DFT results

Compound	Space group	Method	Calculated E_g (direct) [eV]
MgBeSn2As4	I-4	hybrid DFT (HSE06)	1.245
trigonal CdGeTeO6	P312, No. 149	DFT (r2SCAN)	3.132